DFT results

Hg₂Zn₃S₄Te (space group Imm2, #44)
functional: GGA-PBEsol
density of electronic states g(E) within roughly 0.2 eV on either side of the Fermi level: 0.037 states/eV per atom